Computed values

Task: estimate the r2SCAN on r2SCAN+rVV10 geometries result for a surface Mo atom (bonded to H and 10 Mo, and to Si of the adsorbate; level with the adsorbate-free surface's top heavy atom; one of 4 alike) beside the adsorbed product of the step Si2H6 → SiH3* + SiH3* on clean (110) surface of molybdenum (surface concentration Γ = 0.89 nm⁻²) (remark: the product may have lower forms).
Answer: Bader effective charge of molybdenum in the ground state 0.12 e and net Bader charge of the core-ionized molybdenum atom, core-hole charge included -0.36 e

Q: What does HSE06+D3(BJ) give for an O vacancy near the interface of amorphous SiO2 on one-layer MoS2 (interface 1, depth 2.7 Å into a-SiO2, 2 silicon neighbors) (remark: one site in one model; not converged with the cell's size; this method missed its lab check; includes rebonding)?
A: The mass-weighted distortion ΔQ (+2/0) is 33.2 amu^½ Å.

Task: estimate the rev-vdW-DF2//r2SCAN+rVV10 result for the reaction O-H* + Ti(NMe2)4 → O-Ti(NMe2)3* + HNMe2 (Ti(NMe2)4 = tetrakis(dimethylamido)titanium) at a full inhibitor layer of acetic acid (bound by AcOH + OH* → C2H3O2* + H2O; 3.4 per nm²) on a-SiO2 with a surface OH coverage of 4.1 per nm² (1.45 nm² surface unit cell) (remark: not checked against measurements; one patch of a glass that a learned potential made; the slab has a lower form).
Answer: ΔE, separated reactants → adsorbed products -0.27 eV and ΔE, separated reactants → separated products -0.28 eV

Task: estimate the rev-vdW-DF2//r2SCAN+rVV10 result for the reaction O-H* + (O)2Hf(NEtMe)2* → (O)3Hf(NEtMe)* + HNEtMe (later ligand exchange; following O-H* + Hf(NEtMe)4 → O-Hf(NEtMe)3* + HNEtMe and then O-H* + O-Hf(NEtMe)3* → (O)2Hf(NEtMe)2* + HNEtMe; the grafted Hf is bonded to three O of the surface) on hydroxylated monoclinic HfO2(-111), with 2.3 terminal OH and 2.3 bridging OH per nm² (1.31 nm² cell) (remark: not checked against measurements).
Answer: reaction energy with products at infinite separation 2.25 eV, best-site reaction energy, products separated 1.41 eV, energy of reaction to the adsorbed products (desorption not included) 0.63 eV and desorption energy of the gas-phase product 1.62 eV